Simulation summary

HSE06+D3(BJ) run on monoclinic ordered NbSe0.75S1.25 (Cm, #8) finished: mean atomic volume = 18.6 Å³ per atom
PET-OMAD-S (machine-learned potential) run on orthorhombic Cu2HgSiS2Se2 (Fmm2, #42) (remark: without LO-TO splitting) finished: highest phonon wavenumber at q = 0 (without LO–TO splitting) = 457 cm^-1
PBEsol run on orthorhombic ordered FrBr0.75I0.25 (Cmmm, #65) (remark: doubtful) finished: mh* (harmonic average over directions) = 1.557 m_e
LDA run on hexagonal YFBr2 (P6_3/mmc, #194) (remark: without LO-TO splitting) finished: highest phonon wavenumber at q = 0 (without LO–TO splitting) = 380 cm^-1
r2SCAN run on antiperovskite Mg3NBi finished: mean atomic volume = 16.9 Å³ per atom
r2SCAN run on monoclinic Al2S3 (Cc, #9) finished: theoretical density = 2.277 g cm⁻³, average nearest-neighbour interatomic distance = 2.223 Å, a = 11.29 Å, b-axis length = 6.474 Å, unit-cell edge length c = 7.036 Å, cell angle beta (conventional cell) = 121.6 degrees [expt.: Al2S3 (hexagonal, P63mc): density = 2.37 g/cm³]
HSE06 run on tetragonal RhNi2Zn3 (P4/mmm, #123) finished: formation energy = -0.37 eV per atom
RPA@PBEsol run on CrB (Cmcm) (remark: doubtful: it includes the strain energy of another functional's geometry) finished: formation energy = -0.50 eV per atom [expt.: formation enthalpy = -75.4 kJ/mol (orthorhombic)]